Simulation summary

r2SCAN meta-GGA gives MoNi2Ga in P4/mmm (on the lattice of MoNi2Al) (remark: doubtful) an average electron speed at the Fermi level of 3.517 10⁵ m/s.

DFT-LDA gives RuPdGa2 in P4/mmm, #123 (remark: doubtful) an average electron speed at the Fermi level of 5.313 10⁵ m/s.

HSE06 hybrid DFT gives LaYCu2 in P4/mmm, #123 (remark: doubtful) an average electron speed at the Fermi level of 5.709 10⁵ m/s.

DFT-LDA gives ZrAu2In in Pmmm, #47 (remark: doubtful) an average electron speed at the Fermi level of 6.014 10⁵ m/s.

MVS predicts that TiTaWRh in F-43m has an average electron speed at the Fermi level of 3.659 10⁵ m/s.

SOGGA gives MgPt2In in P4/mmm, #123 (remark: doubtful) an average electron speed at the Fermi level of 9.482 10⁵ m/s.

DFT (PBEsol) predicts that TaAgGa2 in P4/mmm, #123 (remark: doubtful) has an average electron speed at the Fermi level of 6.222 10⁵ m/s.

HISS+SOC gives CaZn2In in Fm-3m, #225 (remark: doubtful) an average electron speed at the Fermi level of 10.49 10⁵ m/s.